Calculated properties

- reaction NiCp(NO)* → Ni(Cp)* + NO* on Ni/Si-terminated NiSi(111) precovered with 5.2 CH3 per nm², supercell area of 1.16 nm²: rev-vdW-DF2 (remark: this method missed its lab check on clean surfaces' barriers; the layer rearranges into a higher form than its reference, and a lower one may exist) transition-state energy relative to the gas-phase reactant -0.45 eV, coverage-induced shift of the transition-state energy from its clean-surface value, both relative to the gas phase 2.05 eV
- titanium nitride (TiN) (Fm-3m, #225), ordered alloy with Cu on 1 of 8 Ti sites, cell formula Ti7CuN8, SG R3m, charge 0, tensile axis [100], other σ_ij = 0: PBEsol (remark: not checked against measurements; the cell distorts with no load, and only one orientation of that was followed; earlier instabilities weren't tested; the pure host has one before its peak) theoretical tensile strength, taken at the first true-stress peak 21.1 GPa, engineering strain at the peak of the tensile stress–strain curve 10 %, relative change in theoretical tensile strength σ_th vs. the pure host -40.6 %
- gaseous Se(NEtMe)(OH), name: (ethylmethylamido)(hydroxo)selenium: G0W0@ωB97X-D3(BJ)//ωB97X-D3(BJ) binding energy of occupied level 1, counted from the highest, with levels of like energy grouped 8.7 eV, binding energy of occupied level 2, counted from the highest, with levels of like energy grouped 9.2 eV, binding energy of occupied level 3, counted from the highest, with levels of like energy grouped 11.1 eV, binding energy of occupied level 4, counted from the highest, with levels of like energy grouped 12.6 eV, binding energy of occupied level 5, counted from the highest, with levels of like energy grouped 12.8 eV, binding energy of occupied level 6, counted from the highest, with levels of like energy grouped 13.2 eV
- tetragonal (P42/nmc) HfO2 with Gd on 6.25% of the cation sites and compensating vacancies on 1.56% of the O sites, clamped to the polar phase's (111) plane at -3% biaxial strain, in its own lowest orientation, one quasi-random Hf30Gd2O63 cell: HSE06 on r2SCAN+rVV10 geometries (remark: the same calculation in r2SCAN+rVV10 missed its lab check; the tetragonal cell is distorted, and is tetragonal only on average) total energy difference with respect to the Pca2_1 ferroelectric film -51.8 meV per formula unit
- titanium monosilicide (TiSi) (Pnma, #62), vacancy-mediated migration of Bi, Si-site substitution plus Si vacancy, b < c < a cell convention: r2SCAN (remark: this method missed its lab check; an upper bound) activation energy for diffusion with a frozen-in vacancy concentration 2.44 eV
- OH-terminated α-cristobalite SiO2(101) with 4.9 OH nm⁻² as single silanols, reaction In-O-H* + SiH3(NiPr2) → In-O-SiH3* + HNiPr2 (next cycle's ligand exchange; following O-H* + InMe3 → O-InMe2* + CH4 and then O-InMe2* + H2O → O-InMe(OH)* + CH4 and then O-InMe(OH)* + H2O → O-In(OH)2* + CH4; the grafted In is bonded to one O and one OH of the surface), cell area 1.63 nm²: HSE06-D3(BJ)//r2SCAN+rVV10 with a ωB97M-V cluster correction (remark: r2SCAN+rVV10 missed its lab check on barriers; a barrierless path may exist; a lower path may exist; the starting surface has a lower form) barrier height ΔE‡ referenced to the adsorbed reactant state 0.14 eV, energy of the transition state with respect to the infinitely separated reactants -0.45 eV
- β-Ga2O3 (C2/m), Ba on Ga's site, tetrahedral Ga site, charge -1, no free-carrier scattering, 1e20 defects/cm³, averaged over directions: r2SCAN + T-matrix and Boltzmann transport (remark: this method missed its lab check on dopants that give free carriers; the defect's scattering is probably a little low; probably a little high, from the phonon mesh) relative reduction in κ_ph (300 K) 42 %, excess thermal resistivity at room temperature 38 m K/kW
- silicon-I, C_i–Al_Si, total magnetization (μB): 1 for q = 0, 0 for q = -1, metastable minimum for q = -1: r2SCAN (remark: such energies were too low in their lab check) vertical absorption energy for exciting an electron from the defect at charge -1 to the conduction band 0.19 eV, vertical transition energy for radiative hole capture, initial charge state -1 0.58 eV, vertical valence-band-to-defect transition energy, initial charge 0 0.73 eV
- (0001) face of beta-Si3N4 carrying 6.0 NH2 sites and 6.0 NH sites per nm², band of the free N-H stretch of hydrogen-bonded NH2 bonded to Si (the higher in wavenumber of 2 such; one mode per cell) at the reacting site before the step N-H* + N-Hf(NH2)3* → (N)2Hf(NH2)2* + NH3 (earlier: HfCl4 binds at N-H and loses Cl as HCl, then NH3 replaces the grafted group's Cl with NH2, releasing HCl (three times)), 1.5 nm² surface cell: rev-vdW-DF2 (remark: such values missed their lab check in r2SCAN+rVV10) harmonic vibrational frequency 3438 1/cm
- amorphous indium gallium zinc oxide with an atomic ratio of In:Ga:Zn = 3:2:1, O atom (bonded to 2 In and 1 Ga at 1.84 to 2.16 Å), undefected host, quenched structure no. 7: HSE06 on r2SCAN geometries (remark: such values missed their lab check; a learned potential made the glass) ¹⁷O quadrupolar coupling constant C_Q 2.75 MHz
- wurtzite gallium nitride, N_i–Mn_Ga, q = 0, S = 5/2, approximately C1 symmetry: r2SCAN on HSE06 geometries (remark: a state with opposed spins is lower; not HSE06's ground state) total gallium spin population 0.16 electrons, total manganese spin population 3.76 electrons, total nitrogen spin population 1.08 electrons
- Si28B6P4O75 model of BPSG with three B and two P for every 14 Si, reaction P-O + CH3OH → P-OCH3 + H-O of one molecule with one P-O bond, single site picked for low TS energy, d(P–O) = 1.58 Å, attacked P coordination 4 O, leaving O coordination 1 P + 1 Si, ∠P–O–Si = 137°: r2SCAN+rVV10 (remark: not checked against measurements; the glass is a bond-switching model) pre-reactive complex energy relative to the separated reactants (free molecule and empty glass) -0.67 eV
- monoclinic zirconia (P21/c, #14), Ge_Zr center, neutral defects, 1 × 10²⁰ cm⁻³, directionally averaged: PBEsol (partly with r2SCAN force constants) + T-matrix and Boltzmann transport (remark: the same calculation in r2SCAN missed its lab check; the host's anharmonic force constants fit less well than usual) relative reduction in κ_ph (300 K) 8.9 %, excess thermal resistivity at room temperature 9.1 m K/kW
- zircon-type hafnium silicate, N–vacancy pair moving on the O sublattice, path: the lowest for long-range travel along one line, charge -1: r2SCAN (remark: a rival form or path lies close; not checked against measurements) migration barrier at a hydrostatic volumetric strain of -1.5% 4.161 eV, migration barrier at a hydrostatic volumetric strain of +1.5% 3.941 eV, activation energy for migration under -2% biaxial strain in the (001) plane 4.198 eV, activation energy for migration under +2% biaxial strain in the (001) plane 3.836 eV, minimum hopping barrier among orientations at ε = -1% under uniaxial stress σ ∥ [100] 4.094 eV, minimum hopping barrier among orientations at ε = +1% under uniaxial stress σ ∥ [100] 3.997 eV
- Hf at the Mo(110)/β-Si3N4(0001) coincidence interface, one solute per 1.05 nm² of interface, lattice-matched at 15:2 surface cells with a 19.5° twist, mismatch strain of 3.6% and 1.5% taken up by Si3N4: RPBE (remark: the same calculation in r2SCAN missed its lab check; an idealized interface, with no sites tried inside the Si3N4; the fracture surfaces are metastable) Rice-Wang strengthening energy per solute atom (positive = strengthening, negative = embrittling), solute remaining on the Mo surface 0.44 eV
- pristine Ag(111), ordered monolayer of the phosphonic acid C12H11O3P (R-PO(OH)2 → RPO3H* + ½ H2, R = biphenyl-4-yl), grafting density 4.63 molecules/nm², 2 per simulation cell: r2SCAN+rVV10 on rev-vdW-DF2 geometries (remark: this kind of calculation missed its lab check; such changes were mostly too negative) work function change upon coating -0.85 eV